formula, system, method, remark, result
"Hf(OEt)4 adsorbed on 4H-SiC(0001), with one OH on each top Si atom", "coverage 0.56 per nm², intact", HSE06-D3//r²SCAN+rVV10, "not checked against measurements; an idealized termination; counts from the monomer, though the vapour can be largely dimers; at best metastable, as a reacted form is lower in r2SCAN+rVV10", adsorption energy (negative if bound) -1.22 eV
B2H6 on free-standing monolayer MoS2 with 1/16 of the top-layer S atoms removed, "coverage 0.72 per nm², intact", RPBE-D3//r²SCAN+rVV10, not checked against measurements, adsorption energy (negative if bound) -0.30 eV
Sn(NMe2)4 adsorbed on amorphous Si3N4 with 4.3 NH2 and 4.3 NH per nm², "coverage 0.86 per nm², intact", HSE06-D3//r²SCAN+rVV10, "not checked against measurements; partly dissociated, with a bond stretched by over 18%; one small patch, and a learned potential made the glass; the surface is metastable, as it has a lower form; a bond of the surface opens", adsorption energy (negative if bound) -1.62 eV
"H2O on the wurtzite ZnO (10-10) surface, bare", "coverage 0.75 per nm², intact", RPA+rSE@PBEsol//r²SCAN+rVV10, -, adsorption energy (negative if bound) -1.17 eV
SiCl2 adsorbed on Si-terminated CoSi2(111), -, r²SCAN+rVV10//rev-vdW-DF2, the same calculation in rev-vdW-DF2 missed its lab check, "adsorption energy (negative if bound) -2.75 eV; formation energy (against HCl(g), SiH4(g) and H2(g)) -2.66 eV"
trifluoroacetylacetone (enol) adsorbed on amorphous SiO2 with 4.1 OH per nm², "coverage 0.69 per nm², intact", ωB97M-V//r²SCAN+rVV10, "the same calculation in r2SCAN+rVV10 missed its lab check; one small patch, and a learned potential made the glass; the surface is metastable, as it has a lower form", adsorption energy (negative if bound) -1.05 eV
Si(OEt)4 adsorbed on bare monoclinic ZrO2(-111), "coverage 0.75 per nm², intact", RPBE-D3//r²SCAN+rVV10, not checked against measurements, adsorption energy (negative if bound) -2.48 eV
HCl(ads) on Cl-precovered Ir(111) with an Cl areal density of 7.8 × 10^14 cm⁻², 1.03 nm² cell, rev-vdW-DF2, this method missed its lab check on clean surfaces; the search may have missed a lower arrangement of the layer, adsorption energy (negative if bound) -0.22 eV
Ga(CH3)3 on bare Ru(0001), "coverage 0.99 per nm², intact", r²SCAN+rVV10, "this method missed its lab check; at best metastable, as a reacted form is lower in r2SCAN+rVV10", adsorption energy (negative if bound) -1.88 eV
NH3 on rutile TiO2(110) with a fluorinated surface of 5.2 terminal and 5.2 bridging F per nm², "coverage 0.87 per nm², intact", RPA+rSE@PBEsol//r²SCAN+rVV10, "not checked against measurements; depends on the slab's thickness; the surface is metastable, as it has a lower form", adsorption energy (negative if bound) -0.77 eV
benzaldehyde adsorbed on bare α-MoO3(010), "coverage 0.77 per nm², intact", ωB97M-V//r²SCAN+rVV10, -, adsorption energy (negative if bound) -0.51 eV
"AlMeCl2 adsorbed on Si(100)-(2×1), with one H on each dimer atom", "coverage 0.85 per nm², intact", HSE06-D3//r²SCAN+rVV10, "not checked against measurements; counts from the monomer, though the vapour can be largely dimers", adsorption energy (negative if bound) -0.84 eV